Calculated properties

| Compound | Symmetry | Functional | Remark | Mixing enthalpy with respect to P-3m1 Hf<sub>2</sub>NbC<sub>3</sub> and P-3m1 Hf<sub>2</sub>MoC<sub>3</sub> [meV atom⁻¹] |
|---|---|---|---|---|
| Hf4NbMoC6 | C2/m | MACE-MPA-0 (machine-learned potential) | doubtful: the cell and its end members may not have kept one structure | -5.573 |